Calculated properties

We ran r2SCAN+D3(BJ) on a Rh-on-Ti substitution (Rh_Ti) in 1T-TiS2 (space group P-3m1, no. 164) (1/9 substitution) and found that its lattice parameter along the a axis is 3.378 Å, its cell parameter along the c axis is 5.676 Å, its mean distance between the dopant and its 6 nearest neighbours is 2.407 Å and its ΔV/V (per-atom volumes) is -1.846 %.
We ran PBEsol on Rh substituting for Ir in CrIrGa2 (space group Fm-3m) (1 in 8) and found that its lattice parameter along the a axis is 6.025 Å, its mean distance between the dopant and its 8 nearest neighbours is 2.597 Å and its ΔV/V (per-atom volumes) is -0.110 %.
When W3MoS5Te3 (space group P3m1, no. 156) is calculated with r2SCAN+rVV10, the lattice parameter along the a axis is 3.294 Å and the cell parameter along the c axis is 26.34 Å.
When an Au-on-Pt substitution (Au_Pt) (site 4 of 4) in La7RuPt4 (space group Cm, no. 8) (1/12 substitution) is calculated with r2SCAN, the lattice parameter along the a axis is 13.95 Å, the lattice constant b is 4.132 Å, the cell parameter along the c axis is 12.66 Å, the mean distance between the dopant and its 6 nearest neighbours is 3.060 Å and the ΔV/V (per-atom volumes) is 0.625 %.
We ran r2SCAN on an Ag-on-Cr substitution (Ag_Cr) in A15 Cr3Si (1/24 substitution) and found that its lattice parameter along the a axis is 4.510 Å, its mean distance between the dopant and its 14 nearest neighbours is 2.675 Å and its ΔV/V (per-atom volumes) is 2.000 %.
We ran r2SCAN on a Cl-on-Se substitution (Cl_Se) in Cu2CdSnS2Se2 (space group Fmm2, no. 42) (1/8 substitution) and found that its lattice parameter along the a axis is 7.994 Å, its lattice constant b is 7.931 Å, its cell parameter along the c axis is 11.49 Å, its mean distance between the dopant and its 4 nearest neighbours is 2.669 Å and its ΔV/V (per-atom volumes) is -0.268 %.
When Hf2GaC (space group R3m) is calculated with r2SCAN, the lattice parameter along the a axis is 3.266 Å and the cell parameter along the c axis is 21.11 Å.
We ran r2SCAN on a Pb-on-Al substitution (Pb_Al) (site 2 of 2) in LiAgAl2Se4 (space group I-4, no. 82) (1/8 substitution) and found that its lattice parameter along the a axis is 5.969 Å, its cell parameter along the c axis is 11.09 Å, its mean distance between the dopant and its 4 nearest neighbours is 2.778 Å and its ΔV/V (per-atom volumes) is 3.327 %.
We ran r2SCAN on La substituting for Ra in RaSrHfSnO6 (space group F-43m) (1 in 4) (remark: doubtful: the cell's symmetry or starting geometry may have kept it from a lower structure) and found that its lattice parameter along the a axis is 8.288 Å, its mean distance between the dopant and its 12 nearest neighbours is 2.824 Å and its ΔV/V (per-atom volumes) is 0.202 %.
We ran r2SCAN on AgAl6 (space group I4/mmm) and found that its lattice parameter along the a axis is 2.860 Å, its cell parameter along the c axis is 27.56 Å, its mass density is 3.974 g cm⁻³, its average distance from each atom to its closest neighbor is 2.816 Å and its minimum atomic pair distance r_min is 2.801 Å.
When Cd4SiSe6 (space group Cc, no. 9) is calculated with r2SCAN, the lattice parameter along the a axis is 12.97 Å, the lattice constant b is 7.438 Å and the cell parameter along the c axis is 12.96 Å.
When Ba3La4O9 (space group R3) is calculated with r2SCAN, the lattice parameter along the a axis is 6.364 Å and the cell parameter along the c axis is 27.07 Å.